{"formula": "SiGe₃", "sg": "R3m, no. 160", "case": "(0001)-plane biaxial strain: +3%, cell clamped out of plane", "xc": "rev-vdW-DF2", "calculated band gap Eg [eV]": 0.00}
{"formula": "MgYScPt₂", "sg": "I4̄m2, no. 119", "case": "+0.5% isotropic strain within the (001) plane", "xc": "TM", "volume per atom [Å³/atom]": 20.6}
{"formula": "Pt₅InAl₄", "sg": "P4/mmm, no. 123", "xc": "DFT (PBEsol)", "volume per atom [Å³/atom]": 15.0}
{"formula": "TiTaC", "sg": "P2₁/m, no. 11", "xc": "DFT (PBEsol)", "lowest ω_opt(Γ) (< 0 if imaginary) [cm⁻¹]": 133.0}
{"formula": "SrH₂CaO₂BrCl", "sg": "Cm, no. 8", "xc": "MACE-MPA-0 (machine-learned potential)", "remark": "without LO-TO splitting", "ω_max(Γ) [cm⁻¹]": 3712}
{"formula": "Cr2Zn", "sg": "I4/mmm", "xc": "optB86b-vdW", "remark": "not the ground state; doubtful", "calculated band gap Eg [eV]": 0.00}
{"formula": "CoAlGe", "sg": "P4/nmm, no. 129", "xc": "HSE06 hybrid DFT", "calculated band gap Eg [eV]": 0.00}
{"formula": "BaAlInO₄", "sg": "P6₃, no. 173", "xc": "TASK", "remark": "doubtful", "hole effective mass mh* harmonically averaged over directions [m₀]": 2.934}
{"formula": "KNa₂N₉", "sg": "C2/m, no. 12", "xc": "r2SCAN meta-GGA", "hole effective mass mh* harmonically averaged over directions [m₀]": 2.354, "highest Γ-point phonon frequency of the simulation cell [cm⁻¹]": 2175, "alloy formation enthalpy from the R3̄m parent compounds KN₃ and NaN₃ [meV atom⁻¹]": 4.313}
{"formula": "CoPd₂Ni", "sg": "P4/mmm, no. 123", "xc": "DFT-LDA", "D(E) averaged from about 0.2 eV below to about 0.2 eV above EF [states/eV per atom]": 1.453, "average electron speed at the Fermi level [10⁵ m/s]": 2.553, "spin polarization P close to the Fermi level [%]": -74.17, "largest local spin magnetic moment μ_spin [Bohr magnetons]": 1.810}
{"formula": "Nb₂WB₆", "sg": "R3̄m, no. 166", "xc": "OFR2", "D(E) averaged from about 0.4 eV below to about 0.4 eV above EF [states/eV per atom]": 0.390}
{"formula": "Ru₃Rh₂Pt", "sg": "P3m1, no. 156", "xc": "MS2", "E_form [eV per atom]": 0.03}
{"formula": "double perovskite La₂FeCoO₆", "sg": "R3̄, no. 148", "xc": "r2SCAN meta-GGA", "volume per atom [Å³/atom]": 11.5}
{"formula": "CsSrCO₃F", "sg": "P6̄m2, no. 187", "xc": "SevenNet-l3i5 (machine-learned potential)", "elastic stiffness c44 [GPa]": 16.17, "Poisson's ratio (Hill)": 0.302, "polycrystalline P-wave velocity [km/s]": 4.208, "speed of sound (shear waves, polycrystal) [km/s]": 2.240, "ΘD (elastic) [K]": 283.1}
{"formula": "Ru₃AgCu₂", "sg": "P4/mmm, no. 123", "xc": "r2SCAN meta-GGA", "E_form [eV per atom]": 0.50}
{"formula": "Sn₄SSe₂Te", "sg": "P2/m, no. 10", "xc": "PET-MAD-S 1.6 (machine-learned potential)", "bulk elastic modulus [GPa]": 47}